Calculated properties

Compound & System & Method & Cl-O distance (center to ligand) [Å] & Cl-F distance [Å] & Smallest F-Cl-O angle [degrees] & Largest F-Cl-O angle [degrees] & O-Cl-O angle [degrees] \\
\hline
gaseous ClO3F⁻ & doublet, anion of: fluorotrioxochlorine & ωB97X-D3(BJ) & 1.456 & 2.157 & 108 & 109 & 110 \\